Computed values

[PBEsol] Sr3CaS2O2 (space group Cmmm): mean atomic volume = 21.5 Å³/atom
[r²SCAN] GaRhRuNb (space group F-43m) (remark: without LO-TO splitting): highest Γ-point phonon frequency = 188 cm^-1